Simulation summary

We ran HISS on N on O's site in amorphous InGaZnO4 (cooled at 270 K/ps) (at an O site originally bonded to Zn at 1.87 Å, Zn at 1.98 Å, In at 2.08 Å, In at 2.22 Å) (remark: a learned potential made the glass; not checked against measurements, and a related check on crystals missed; a single hole may be bound too weakly; one site in one model) and found that its acceptor level (0/-) below Ec is 1.34 eV and its acceptor ionization energy (0/-) is 1.85 eV.